Calculated properties

amorphous Al2O3 on amorphous In3GaZn2O8, O vacancy with added N (charge +4; spin moment 1 μB; 6.9 Å into the amorphous In3GaZn2O8 from the interface; nearest its centre are N at 0.0 Å, O at 1.3 Å and O at 1.4 Å) in a stack by PBEsol on HSE06 geometries (remark: atoms' shifts narrowly missed their lab check; one small model of the interface; includes a wider rearrangement of the stack; an unsure alignment; atoms move off their sites) → initial-state contribution to the defect-induced In 3d binding-energy shift of an atom 3.1 Å from the defect's center 1.03 eV, initial-state O 1s core-electron binding energy shift (ΔCEBE) induced by the defect on one atom lying 3.1 Å from its centre, the lower in value of 2 classes at that radius 0.63 eV, initial-state contribution to the defect-induced O 1s binding-energy shift ΔEB of an individual atom 3.1 Å from the defect center (algebraically higher of 2 distinct shifts at that distance) 0.73 eV, initial-state contribution to the defect-induced O 1s binding-energy shift of an atom 3.3 Å from the defect's center 0.56 eV, initial-state contribution to the defect-induced Zn 2p binding-energy shift of an atom 3.3 Å from the defect's center 0.85 eV, initial-state contribution to the defect-induced O 1s binding-energy shift of an atom 3.4 Å from the defect's center 0.43 eV
amorphous SiO2 on amorphous InGaZnO4, O vacancy with 2 N in place of 2 O beside it (charge +2; 1.1 Å into the amorphous InGaZnO4 from the interface; nearest its centre are In at 1.8 Å, N at 2.4 Å and N at 2.4 Å) in a stack by PBEsol on HSE06 geometries (remark: atoms' shifts narrowly missed their lab check; one small model of the interface; includes a wider rearrangement of the stack; an unsure alignment) → initial-state contribution to the defect-induced In 3d binding-energy shift of an atom 1.8 Å from the defect's center 1.00 eV, initial-state contribution to the defect-induced O 1s binding-energy shift of an atom 2.5 Å from the defect's center 0.56 eV, initial-state contribution to the defect-induced In 3d binding-energy shift of an atom 2.5 Å from the defect's center 0.53 eV, initial-state contribution to the defect-induced Zn 2p binding-energy shift of an atom 2.5 Å from the defect's center 0.14 eV, initial-state contribution to the defect-induced O 1s binding-energy shift of an atom 2.7 Å from the defect's center 0.85 eV, initial-state contribution to the defect-induced O 1s binding-energy shift of an atom 3.1 Å from the defect's center 0.81 eV